| compound | symmetry | case | functional | result | measured |
|---|---|---|---|---|---|
| AlSbTe | Pnma | (001) surface | r2SCAN+rVV10 | surface energy 0.43 J/m² | - |
| cubic bismuth germanate | I4̄3d, no. 220 | - | HSE | theoretical least direct gap 5.04 eV; theoretical band gap with spin-orbit coupling 4.55 eV; density 6.94 g/cm³; energy above competing phases -35 meV/atom | band gap = 4.1 eV (eulytite, 298 K, approximate value), band gap = 4.1 eV (eulytite, 298 K, approximate), density = 7.1 g/cm³ (single crystal) |
| cubic LiCu₂Si | Fm3̄m, no. 225 | - | r²SCAN | contrast of the reflectance between polarisations at 633 nm 0 points; redness a* less yellowness b* 61 | - |
| tetragonal Os₂TiAl (211) | P4/mmm, no. 123 | - | r²SCAN | work function 4.45 eV | - |